First-principles data

## NaLaNiRuO6 (R3)
r2SCAN+U results
ΔHf: -1.9 eV/atom

## PtW (P4/mmm)
r2SCAN results
magnetization M: 0.0 μB per atom

## CuFe2TaO6 (R3)
r2SCAN results
maximum magnetic moment on an individual atom: 3.79 μB
μ0M: 0.00 T
ferromagnetic stabilization energy relative to the lowest competing magnetic order: -16.1 meV per magnetic atom

## ZnB2O4 (Pc)
r2SCAN results
ΔHf: -2.3 eV/atom

## Y3Hg2 (P4/mbm)
r2SCAN results
ΔHf: -0.5 eV/atom

## AuLiO2 (Pmmm)
r2SCAN results
mean atomic volume: 12 Å3/atom

## YFe(BO3)2 (R32)
r2SCAN+U results
magnetization M: 0.0 μB per atom

## PuBa2LiO6 (Fm-3m)
r2SCAN results
magnetization M: 0.0 μB per atom

## Tm6AuBi2 (P-62m)
r2SCAN results
volumetric mass density: 11.04 g cm⁻³
signed distance to the hull of all other phases (positive above): 21 meV per atom
density of states at the Fermi level: 0.77 per eV per atom

## OsKCl6 (C2/m)
r2SCAN results
ΔHf: -1.1 eV/atom

## Zr3Sc4S12 (P2/m)
r2SCAN results
volumetric mass density: 3.24 g cm⁻³
signed distance to the hull of all other phases (positive above): 16 meV per atom
cohesive energy of the solid: 5.60 eV/atom

## Tc2CaSrO6 (Pmc21)
r2SCAN results
magnetization M: 0.0 μB per atom

## MnLiNaO3 (C2/m)
r2SCAN results
maximum magnetic moment on an individual atom: 2.51 μB
μ0M: 0.00 T
ferromagnetic stabilization energy relative to the lowest competing magnetic order: -5 meV per magnetic atom

## MgNiSb (I4/mmm)
r2SCAN+rVV10 results
theoretical electronic band gap: 0.0 eV

## BaCdAu2C6N6 (C2/m)
r2SCAN results
magnetization M: 0.0 μB per atom

## AcTeF (P-6m2)
r2SCAN+rVV10 results
magnetization M: 0.0 μB per atom